First-principles data

## bare (110)-oriented copper surface, surface Cu atom (bonded to 7 Cu, and to O of the adsorbate; 0.1 Å above the adsorbate-free surface's top heavy atom; one of 2 alike) beside the adsorbed product of the step H2O → OH* + H* (H2O dissociates at a bond to H), adsorbed at an areal density of 0.93/nm²
RPBE ΔSCF on r²SCAN+rVV10 geometries results
remark: the product may have lower forms
core-level Cu 2p3/2 binding energy (from the Fermi level, calibrated to one measured line): 932.20 eV
core-level Cu 2p3/2 binding-energy shift (relative to the substrate's own line): -0.61 eV